DFT results

PBE gives a (11-20)-oriented surface of Mg<sub>3</sub>O<sub>4</sub>Zn in R-3m, #166 (6.0 Å film) a mean nearest-neighbor separation of 2.009 angstrom, a slab thickness between the outermost nuclei of 4.506 angstrom and a shortest interatomic distance of 1.982 angstrom.

PBEsol predicts that a (0 1 0)-oriented surface of NbP<sub>2</sub>Ta in Pc, #7 (4.7 Å film) has a mean nearest-neighbor separation of 2.482 angstrom, a slab thickness between the outermost nuclei of 3.801 angstrom and a shortest interatomic distance of 2.443 angstrom.

PBEsol predicts that a (1 1 0)-oriented surface of Ge<sub>2</sub>Si<sub>2</sub>TiW in F222, #22 (4.1 Å film) has a mean nearest-neighbor separation of 2.448 angstrom, a slab thickness between the outermost nuclei of 3.324 angstrom and a shortest interatomic distance of 2.336 angstrom.

PBE+D3(BJ) predicts that a two-dimensional crystal of Ga<sub>2</sub>SeTe in R3m, #160 (3 layers) has a mean nearest-neighbor separation of 2.513 angstrom, a vertical distance between the top and bottom atoms of 21.04 angstrom and a mean layer spacing of 8.072 angstrom.

r²SCAN predicts that the (001) surface of Zr2N in P42/mnm (6.6 Å film) has a mean nearest-neighbor separation of 2.142 angstrom, a slab thickness between the outermost nuclei of 4.740 angstrom and a shortest interatomic distance of 2.043 angstrom.

PBEsol gives a (11-20)-oriented surface of AsGaPTl in P3m1, #156 (10.2 Å film) a mean nearest-neighbor separation of 2.450 angstrom, a slab thickness between the outermost nuclei of 9.110 angstrom and a shortest interatomic distance of 2.333 angstrom.

PBEsol gives a (1 0 0)-oriented surface of beta-Si<sub>2</sub>Sr (8.8 Å film) a mean nearest-neighbor separation of 2.586 angstrom, a slab thickness between the outermost nuclei of 6.500 angstrom and a shortest interatomic distance of 2.324 angstrom.

r²SCAN gives the (11-20) surface of MgHgSe2 in R3m (8.6 Å film) a mean nearest-neighbor separation of 2.552 angstrom, a slab thickness between the outermost nuclei of 7.135 angstrom and a shortest interatomic distance of 2.515 angstrom.

PBE predicts that the (110) surface of TiSnS4 in Imma (10.2 Å film) has a mean nearest-neighbor separation of 2.396 angstrom, a slab thickness between the outermost nuclei of 8.439 angstrom and a shortest interatomic distance of 2.290 angstrom.

PBEsol predicts that a (1 1 1)-oriented surface of antifluorite Rb<sub>2</sub>Se in Fm-3m, #225 (13.8 Å film) has a mean nearest-neighbor separation of 3.436 angstrom, a slab thickness between the outermost nuclei of 11.46 angstrom and a shortest interatomic distance of 3.433 angstrom.

PBEsol gives a (1 1 0)-oriented surface of CoFe<sub>2</sub>Ni in P4/mmm, #123 (8.1 Å film) a mean nearest-neighbor separation of 2.375 angstrom, a slab thickness between the outermost nuclei of 6.282 angstrom and a shortest interatomic distance of 2.352 angstrom.

r2SCAN+D3(BJ) gives a two-dimensional crystal of MoSe<sub>4</sub>W in Cm, #8 (2 layers) a mean nearest-neighbor separation of 2.527 angstrom, a vertical distance between the top and bottom atoms of 9.876 angstrom and a mean layer spacing of 6.551 angstrom.

PBE gives a (0 0 1)-oriented surface of HfO<sub>4</sub>Ti in P2<sub>1</sub>/c, #14 (10.4 Å film) a mean nearest-neighbor separation of 1.906 angstrom, a slab thickness between the outermost nuclei of 9.358 angstrom and a shortest interatomic distance of 1.816 angstrom.

PBEsol gives a (10-10)-oriented surface of LaPd<sub>2</sub>Zn in P6<sub>3</sub>/mmc, #194 (11.4 Å film) a mean nearest-neighbor separation of 2.668 angstrom, a slab thickness between the outermost nuclei of 9.797 angstrom and a shortest interatomic distance of 2.561 angstrom.

PBEsol gives a (10-10)-oriented surface of BaCP<sub>2</sub> in R-3m, #166 (4.5 Å film) a mean nearest-neighbor separation of 2.010 angstrom, a slab thickness between the outermost nuclei of 3.873 angstrom and a shortest interatomic distance of 1.648 angstrom.

PBE+D3(BJ) gives a two-dimensional crystal of STeW in Cm, #8 (2 layers) a mean nearest-neighbor separation of 2.505 angstrom, a vertical distance between the top and bottom atoms of 10.66 angstrom and a mean layer spacing of 6.797 angstrom.

PBE gives a (11-20)-oriented surface of CdSeTeZn in R3m, #160 (19.7 Å film) a mean nearest-neighbor separation of 2.561 angstrom, a slab thickness between the outermost nuclei of 17.90 angstrom and a shortest interatomic distance of 2.408 angstrom.

PBEsol predicts that a (1 0 1)-oriented surface of GaZr<sub>2</sub> in I4/mcm, #140 (4.2 Å film) has a mean nearest-neighbor separation of 2.792 angstrom, a slab thickness between the outermost nuclei of 2.530 angstrom and a shortest interatomic distance of 2.783 angstrom.

PBE+D3(BJ) predicts that a two-dimensional crystal of AsSSbTe<sub>2</sub> in R3m, #160 (2 layers) has a mean nearest-neighbor separation of 2.828 angstrom, a vertical distance between the top and bottom atoms of 16.13 angstrom and a mean layer spacing of 9.526 angstrom.

PBE predicts that the (100) surface of GaPSe4 in I-4 (9.0 Å film) has a mean nearest-neighbor separation of 2.260 angstrom, a slab thickness between the outermost nuclei of 8.740 angstrom and a shortest interatomic distance of 2.088 angstrom.

PBE predicts that the (001) surface of rock-salt HfN in Fm-3m (4.5 Å film) has a mean nearest-neighbor separation of 2.241 angstrom, a slab thickness between the outermost nuclei of 2.374 angstrom and a shortest interatomic distance of 2.241 angstrom.

PBE predicts that a (10-10)-oriented surface of N<sub>2</sub>TaTi in P-3m1, #164 (10.2 Å film) has a mean nearest-neighbor separation of 2.125 angstrom, a slab thickness between the outermost nuclei of 8.857 angstrom and a shortest interatomic distance of 2.015 angstrom.

PBE gives a (11-20)-oriented surface of OZn (9.9 Å film) a mean nearest-neighbor separation of 1.951 angstrom, a slab thickness between the outermost nuclei of 8.239 angstrom and a shortest interatomic distance of 1.887 angstrom.

PBE predicts that a (1 0 0)-oriented surface of Cu<sub>3</sub>Sn in Pmmn, #59 (6.5 Å film) has a mean nearest-neighbor separation of 2.650 angstrom, a slab thickness between the outermost nuclei of 4.830 angstrom and a shortest interatomic distance of 2.562 angstrom.